With RPBE ΔSCF on r2SCAN+rVV10 geometries, we obtain for a surface Mo atom (bonded to 10 Mo, and to C of the adsorbate; 0.1 Å above the adsorbate-free surface's top heavy atom) beside intact adsorbed CF2 on bare Mo(110) (coverage 0.89 per nm²) (remark: its lab check passed, but had no case like this; at best metastable, as a reacted form is lower) a binding energy of the Mo 3d5/2 photoemission line (zero at the Fermi level, calibrated using one measured line) of 227.66 eV and a Mo 3d5/2 chemical shift referenced to the substrate's own Mo 3d5/2 line of -0.24 eV.